First-principles data

tetragonal HfRbON (P4/nmm, No. 129), pair: N O | PET-MAD, in a cluster expansion on structures that the potential relaxed and DFT didn't (remark: or higher) | order–disorder transition temperature from an MLIP-based cluster expansion 4000 K | T for full site disorder (MLIP-based CE) 4000 K